Computed values

We ran RPBE on rescaled r²SCAN geometries on H at an interstitial site (H(i)) in cubic intermetallic ScAl (Pm-3m) (under 1 bar of H2, if no compound forms) (remark: not checked against measurements) and found that its log₁₀ c_eq (dissolved H atoms per host atom, T = 100 °C) is -8.0, its log₁₀ c_eq (dissolved H atoms per host atom, T = 400 °C) is -5.8 and its log₁₀ c_eq (dissolved H atoms per host atom, T = 800 °C) is -4.7.

When a substitutional Sn impurity at the Ga site (Sn(Ga)) in zinc-blende gallium antimonide (charge +1, no free-carrier scattering, 1e20 defects/cm³) is calculated with HSE06 (partly with r²SCAN force constants) + T-matrix and Boltzmann transport (remark: the same calculation in r2SCAN missed its lab check on dopants that give free carriers), the average inverse relaxation time for phonon-defect scattering at 0.5 THz (mass term only) is 0.0086 ns⁻¹, the average inverse relaxation time for phonon-defect scattering at 1 THz (mass term only) is 0.23 ns⁻¹, the average inverse relaxation time for phonon-defect scattering at 1.5 THz (mass term only) is 5.3 ns⁻¹, the average inverse relaxation time for phonon-defect scattering at 2 THz (mass term only) is 9.3 ns⁻¹ and the average inverse relaxation time for phonon-defect scattering at 3 THz (mass term only) is 1.3 ns⁻¹.

We ran r²SCAN on HSE06 geometries on a pair made of an O vacancy and a substitutional Y impurity at the Hf site (V(O)–Y(Hf)) in monoclinic hafnium oxide (charge 0, spin 1/2, on the O site with 3 Hf at a mean 2.08 Å, about C1 symmetry, nucleus: O with 3 Hf at 2.04 to 2.18 Å, 3.73 Å from the atom with the most spin) and found that its ¹⁷O C_Q is 1.06 MHz and its spin density integrated over the atom's Voronoi cell is 0.037 electrons.

We ran r²SCAN+rVV10//rev-vdW-DF2 on cyclo[CCCHCHCHCH] adsorbed on Mo(111) (remark: the same calculation in rev-vdW-DF2 missed its lab check) and found that its formation energy relative to CH4(g) and H2(g) is 5.69 eV.

When AlCl3 adsorbed on the hydroxylated monoclinic ZrO2 (001) surface (7.5 bridging OH/nm²) (coverage 0.93 per nm², intact) is calculated with r²SCAN+rVV10, the adsorption-induced deformation energy of the surface is 2.30 eV, the adsorbate distortion energy is 2.76 eV, the interaction energy between the distorted adsorbate and distorted surface is -7.90 eV, the nonlocal dispersion contribution to the adsorption energy is -0.52 eV, the ΔZPE of adsorption is 0.04 eV and the maximum harmonic frequency of the adsorbate is 557 cm⁻¹.

When Hf(HN(CH3)2)(NH2)Cp adsorbed on Hf/N-terminated HfN(100) is calculated with optB88-vdW//rev-vdW-DF2 (remark: the same calculation in rev-vdW-DF2 missed its lab check; the program warned about an electronic state), the formation energy referenced to solid Hf and gas-phase CH4, NH3 and H2 is 3.99 eV.

When an O atom (bonded to 2 Ga and 1 Zn; to 2 Ga and 2 Zn without the defect; 3.03 Å from the defect) at an O vacancy (charge 0; the missing O was bonded to 1 In, 2 Ga and 1 Zn; nearest metals In at 1.4 Å, Ga at 1.8 Å, Zn at 2.5 Å, Ga at 2.5 Å and Ga at 3.5 Å) in amorphous In-Ga-Zn oxide (In:Ga:Zn = 1:2:1) is calculated with HSE06 on r²SCAN geometries (remark: such values missed their lab check; a learned potential made the glass), the C_Q(¹⁷O) is 3.13 MHz.

When a Zn-on-Ga antisite (Zn(Ga)) in monoclinic IGZO (InGaZnO4) (P2/m) (with its cations ordered, net spin 2 μB at charge +1 and 1 μB at charge 0, in a metastable form at charge +1) is calculated with HISS (remark: such values missed their lab check), the ħΩ (charge +1, +1/0 configuration coordinate) is 25 meV, the structural relaxation energy of the q = 0 state from the atomic positions of the q = +1 state is 1.36 eV, the Huang–Rhys factor in charge state 0, starting from the geometry of charge state +1 is 41, the ħΩ (charge 0, +1/0 configuration coordinate) is 30 meV and the emission bandwidth at 0 K for electron capture by a center of charge +1 is 0.51 eV.

We ran r²SCAN+rVV10 on the reaction Si2Cl6 → Si(SiCl3)Cl2* + Cl* at a full inhibitor layer of butanethiol (bound by BuSH → C4H9* + S* + ½ H2; 2.7 per nm²) on bare W(110) (1.48 nm² cell) (remark: not checked against measurements; from a constrained structure, not a true saddle; the true top may be higher) and found that its TS energy relative to separated reactants is 0.02 eV, its ΔE‡ (from the adsorbed state) is 0.68 eV and its ΔE‡ shift of the TS level by the inhibitor (inhibited − uninhibited, best site on each) is 0.77 eV.

We ran harmonic transition-state theory on r²SCAN+rVV10//rev-vdW-DF2 on the reaction Al(acac)* → Al* + acac* on Al/Sc-terminated Al3Sc(111) (acac: acetylacetonate) (remark: the same calculation in rev-vdW-DF2 missed its lab check on barriers; DFT didn't follow the whole path) and found that its 200 °C forward rate constant, log10(k/s⁻¹) is 0.9, its 300 °C forward rate constant, log10(k/s⁻¹) is 2.7, its 400 °C forward rate constant, log10(k/s⁻¹) is 4.1 and its lg(k_rev/s⁻¹) at 300 °C, site-normalised, unit coverages is 2.1.

We ran ωB97X-D3(BJ) on gaseous [(AlMe2(OiPr))2]⁺ (doublet, cation of: isopropoxodimethylaluminium dimer) and found that its highest aluminum atomic spin population (Hirshfeld) is 0.11, its min. Hirshfeld spin on one Me ligand is 0.00, its highest Hirshfeld spin population on one methyl ligand is 0.74 and its Hirshfeld spin population on each isopropoxo ligand is 0.02.

When a pair made of F at an interstitial site and a substitutional B impurity at the Si site (F(i)–B(Si)) in 4H-silicon carbide (4H polytype, charge 0, Cs symmetry, local vibrational mode: the highest of 4) is calculated with PBEsol at r²SCAN's lattice (remark: the structure may be metastable in r2SCAN; may lie within the host's longitudinal optical band), the harmonic vibrational frequency is 947 cm⁻¹.